DFT results

r2SCAN+rVV10 predicts that a top Y atom (originally bonded to 8 F) carrying 3 Me2amd (the surface has 3 F fewer; Me2amd = N,N'-dimethylacetamidinate) on YF3(010) (1.66 nm² surface cell) (remark: a state may be metastable) has a Bader charge of the Y atom of 2.24 e, a total Bader charge of the ligands of -2.03 e, an outward displacement of the Y atom of 2.08 Å, a length of the Y atom's shortest bond to the surface of 2.20 Å and a number of the Y atom's remaining bonds to the surface of 1.